Within PBEsol on r2SCAN geometries, Cd dissolved in TiB2 (titanium diboride) (space group P6/mmm) (chemical potentials bounded by the elemental phases or spontaneous vacancy formation, competing compounds not considered) (remark: the same calculation in r2SCAN missed its lab check; may not be converged with the cell's size; this route is in doubt) is found to have an activation energy for Ti-vacancy-mediated diffusion at equilibrium under Ti-rich conditions, referenced to the most stable site of 11.47 eV and an equilibrium activation energy for diffusion by the Ti vacancy mechanism, relative to its most stable site (B-rich limit) of 7.67 eV. Within RPBE on r2SCAN geometries, dissolved Mn in RuTi (space group Pm-3m) (rich limits set by the pure elements or spontaneous vacancies, ignoring other compounds) (remark: the same calculation in r2SCAN missed its lab check; may not be converged with the cell's size; this route is in doubt) is found to have an equilibrium activation energy for diffusion by the Ti vacancy mechanism, relative to its most stable site (Ru-rich limit) of 4.53 eV and an activation energy for Ti-vacancy-mediated diffusion at equilibrium under Ti-rich conditions, referenced to the most stable site of 8.13 eV. Within RPBE on r2SCAN geometries, dissolved K in TiN (space group Fm-3m) (rich limits set by the pure elements or spontaneous vacancies, ignoring other compounds) (remark: the same calculation in r2SCAN missed its lab check) is found to have an activation energy for Ti-vacancy-mediated diffusion at equilibrium under Ti-rich conditions, referenced to the most stable site of 4.96 eV and an equilibrium activation energy for diffusion by the Ti vacancy mechanism, relative to its most stable site (N-rich limit) of 3.19 eV.